First-principles data

When titanium hopping between interstitial positions in hafnium zirconate [Pc, monoclinic] (an ordered alloy, path: the lowest for long-range travel along one line, charge +2) is calculated with r²SCAN (remark: depends on the cell's size; a change of spin could lower the barrier; not checked against measurements), the migration barrier is 2.93 eV.
We ran transition-state theory on HSE06-D3(BJ)//r²SCAN+rVV10 on NH3 adsorbed on a full inhibitor layer of acetic acid (bound by AcOH + OH* → C2H3O2* + H2O; 3.4 per nm²) on amorphous SiO2 with 4.1 OH per nm² (1.45 nm² cell) (remark: r2SCAN+rVV10 missed its lab check on layers' densities and losses; one patch of a glass that a learned potential made; the slab has a lower form) and found that its Arrhenius activation energy of molecular desorption at 250 °C is 0.39 eV, its log10 of the rate constant for non-dissociative desorption in s⁻¹ at 150 °C is 10.9, its log10 of the rate constant for non-dissociative desorption in s⁻¹ at 250 °C is 11.8, its log10 of the rate constant for non-dissociative desorption in s⁻¹ at 350 °C is 12.4 and its log10 of the rate constant for non-dissociative desorption in s⁻¹ at 450 °C is 12.8.
When rock-salt MgO with 2 Sr for Mg in 16 formula units (one quasi-random cell, stress-free, space group Fmmm, pseudocubic axes a ≤ b ≤ c) is calculated with GGA-PBEsol (remark: the same calculation in PBEsol on the r2SCAN+rVV10 structure missed its lab check), the optical dielectric constant ε<sub>opt</sub> (E ∥ a) is 3.41, the ε<sub>∞</sub> along b is 3.41 and the cc component of the high-frequency dielectric tensor ε<sub>∞</sub> is 3.41.
We ran scalar-relativistic ωB97M-V on an isolated pair of neutral B and Mn atoms (lowest electronic state found, relative to the separate atoms) (remark: not checked against measurements) and found that its interaction energy ΔE<sub>int</sub> at 0.35 Å is 750.7 eV, its interaction energy ΔE<sub>int</sub> at 0.4 Å is 537.1 eV, its interaction energy ΔE<sub>int</sub> at 0.45 Å is 395.9 eV, its interaction energy ΔE<sub>int</sub> at 0.5 Å is 295.9 eV, its interaction energy ΔE<sub>int</sub> at 0.6 Å is 164.9 eV and its interaction energy ΔE<sub>int</sub> at 0.7 Å is 91.48 eV.
When the reaction Mo(PhEt)2 → Mo(PhEt)* + PhEt (Mo(PhEt)2 = bis(ethylbenzene)molybdenum) at a full inhibitor layer of butanal (bound by butanal → C4H8O*; 0.9 per nm²) on a-Si<sub>3</sub>N<sub>4</sub> with 4.3 NH<sub>2</sub>/nm² and 4.3 NH/nm² (supercell area 1.16 nm², p<sub>gas</sub> = 10 Pa) is calculated with transition-state theory on ωB97M-V//r²SCAN+rVV10 (remark: not checked against measurements; crowded by its periodic images; from a constrained structure, not a true saddle; its edge-sharing tetrahedra may be unusually reactive; one patch of a glass that a learned potential made; the separated products may be too high; the slab has a lower form; with estimated vibrations), the log10 of net reaction events per site per second at 150 °C, disregarding competing reactions is -12.6, the log10 of net reaction events per site per second at 250 °C, disregarding competing reactions is -9.4 and the log10 of net reaction events per site per second at 350 °C, disregarding competing reactions is -7.8.
We ran optB88-vdW//rev-vdW-DF2 on the reaction Ru(dmbd)(CO)3(g) + 3 N2H4(g) → Ru(s) + 6 HCN(g) + 3 CO(g) + 8 H2(g) (dmbd: 2,3-dimethylbutadiene) (remark: this method missed its lab check, putting depositions too far uphill) and found that its E<sub>elec</sub>(products) − E<sub>elec</sub>(reactants) is 9.96 eV, its thermodynamic driving force as ΔG of reaction at 200 °C, each gas at 1 bar is -0.95 eV, its thermodynamic driving force as ΔG of reaction at 300 °C, each gas at 1 bar is -2.74 eV and its thermodynamic driving force as ΔG of reaction at 400 °C, each gas at 1 bar is -4.56 eV.
We ran r²SCAN on a Ga atom (bonded to 4 O; 3.90 Å from the defect) at interstitial H (charge -1; as a hydroxyl; nearest metals Ga at 2.4 Å, Ga at 2.5 Å, Ga at 2.5 Å, Ga at 2.6 Å and Ga at 2.9 Å) in amorphous Ga2O3 (remark: such values missed their lab check; a learned potential made the glass; metals trap two of the electrons, and in HSE06 such forms are almost never as stable as charge +1) and found that its ⁷¹Ga quadrupolar coupling constant C_Q is 32.7 MHz and its electric-field-gradient (EFG) asymmetry η is 0.18.
When a C atom (in C5H9N2, which has no bond to the surface; bonded to H and 2 N) of reacted 1,3-dimethylimidazol-2-ylidene (turned into C5H9N2 (with H from the slab, with no bond to the surface)) on OH/H-terminated Si(100)-(2×1) (one of each per dimer, all OH on the same side of the dimer row) (adsorbate coverage of 0.85 per nm²) is calculated with HSE06 ΔSCF on r²SCAN+rVV10 geometries (remark: not checked against measurements; other products may be lower; less sure, as electrons probably drifted into a level that the hole pulls down), the core-level C 1s binding-energy shift (relative to C bonded to 2 N in gaseous IMe) is 1.84 eV.
When an O atom (bonded to 1 In, 1 Ga and 1 Zn; 3.66 Å from the defect) at interstitial H (charge -1; as a hydroxyl; nearest metals Ga at 2.3 Å, In at 2.6 Å, Zn at 3.0 Å, Ga at 3.1 Å and In at 3.1 Å) in InGaZnO<sub>4</sub> in a low-density amorphous state at 4.75 g/cm³ is calculated with r²SCAN (remark: not checked against measurements; a learned potential made the glass; metals trap two of the electrons, and in HSE06 such forms are almost never as stable as charge +1; without the cell's charged background, about 0.2 eV higher per unit of positive charge; with the core hole its sign may differ), the initial-state contribution to the O 1s binding energy shift from the average over O atoms in the defect-free film is -0.03 eV and the initial-state ΔBE(O 1s) vs. the same atom without the defect is -0.13 eV.
When NH<sub>3</sub>/GaN(10-10), clean surface (coverage 1.01 × 10¹⁴ cm⁻², molecular state) is calculated with HSE06-D3//r²SCAN+rVV10 (remark: not checked against measurements), the ΔE<sub>ads</sub> (negative means binding) is -1.62 eV.
We ran optB88-vdW//rev-vdW-DF2 on CH3CC adsorbed on Si-terminated C49-TiSi2(021) (axes a < c < b) (remark: the same calculation in rev-vdW-DF2 missed its lab check) and found that its ΔE<sub>f</sub> [CH<sub>4</sub>(g)/H<sub>2</sub>(g) reference] is 3.02 eV.
When the gas-phase dissociation Zr(NMe2)(OH) → Zr(NMe2) + OH is calculated with PBE0-D3(BJ)//ωB97X-D3(BJ) (remark: not checked against measurements; a ground state's spin is unsure), the energy required to break the bond at T = 0 K is 5.45 eV.